We ran LDA on epsilon-Cu$_{3}$Sn(100) (space group Pmmn, #59) (4.3 Å film) and found that its work function is 4.88 eV.